* monoclinic GaAlS₃ [C2/m, monoclinic]: DFT (PBEsol) (remark: doubtful) directional harmonic mean hole mass ⟨1/mh*⟩⁻¹ 0.454 m₀
* triclinic In₂ScGaAl₄O₁₂ [P1, triclinic]: DFT-LDA directional harmonic mean hole mass ⟨1/mh*⟩⁻¹ 6.055 m₀